With r2SCAN+U, we obtain for Na2BaCoV2O8 (P-3) a mean Bader basin volume (Na) of 8.4 Å³, a mean Bader basin volume (Ba) of 23.4 Å³, a mean Bader basin volume (Co) of 9.0 Å³, a mean Bader basin volume (V) of 7.4 Å³ and a mean Bader basin volume (O) of 15.3 Å³.
Calculations on Mg4In3 (P63/m, hexagonal) with r2SCAN yield a mean Bader basin volume (Mg) of 10.5 Å³ and a mean Bader basin volume (In) of 39.7 Å³.
Calculations on Y2Au3Al4Si2 (Cmmm, orthorhombic) with r2SCAN yield a mean Bader basin volume (Y) of 16.0 Å³, a mean Bader basin volume (Au) of 34.8 Å³, a mean Bader basin volume (Al) of 7.7 Å³ and a mean Bader basin volume (Si) of 20.9 Å³.
With r2SCAN, we obtain for YSc4Mg5 (P4/mmm, tetragonal) a mean Bader basin volume (Y) of 23.4 Å³, a mean Bader basin volume (Sc) of 18.6 Å³ and a mean Bader basin volume (Mg) of 28.8 Å³.
Calculations on HfZr2Ni3PdAs4 (Pm, monoclinic) with r2SCAN yield a mean Bader basin volume (Hf) of 13.8 Å³, a mean Bader basin volume (Zr) of 13.7 Å³, a mean Bader basin volume (Ni) of 13.4 Å³, a mean Bader basin volume (Pd) of 18.0 Å³ and a mean Bader basin volume (As) of 20.8 Å³.
With r2SCAN, we obtain for La6CoRu2 (P21/c, monoclinic) a mean Bader basin volume (La) of 29.3 Å³, a mean Bader basin volume (Co) of 23.7 Å³ and a mean Bader basin volume (Ru) of 32.5 Å³.
Calculations on Ca2CdSbP (Cmc21) with r2SCAN+rVV10 yield a mean Bader basin volume (Ca) of 14.7 Å³, a mean Bader basin volume (Cd) of 22.4 Å³, a mean Bader basin volume (Sb) of 44.6 Å³ and a mean Bader basin volume (P) of 33.3 Å³.
With r2SCAN, we obtain for La3Ru2B2N3 (I4/mmm, tetragonal) a mean Bader basin volume (La) of 19.3 Å³, a mean Bader basin volume (Ru) of 16.1 Å³, a mean Bader basin volume (B) of 6.2 Å³ and a mean Bader basin volume (N) of 15.5 Å³.
Calculations on Ga2Sn2S5 (Pna21, orthorhombic) with r2SCAN yield a mean Bader basin volume (Ga) of 12.5 Å³, a mean Bader basin volume (Sn) of 25.2 Å³ and a mean Bader basin volume (S) of 28.5 Å³.
With r2SCAN, we obtain for CaAu2Zn2 (I4/mmm, tetragonal) a mean Bader basin volume (Ca) of 14.4 Å³, a mean Bader basin volume (Au) of 26.8 Å³ and a mean Bader basin volume (Zn) of 16.2 Å³.
Calculations on Co5Ir (Cmmm) with r2SCAN yield a mean Bader basin volume (Co) of 10.6 Å³ and a mean Bader basin volume (Ir) of 16.9 Å³.
Calculations on OsP3O9 (P-1, triclinic) with r2SCAN yield a mean Bader basin volume (Os) of 13.5 Å³, a mean Bader basin volume (P) of 2.9 Å³ and a mean Bader basin volume (O) of 15.7 Å³.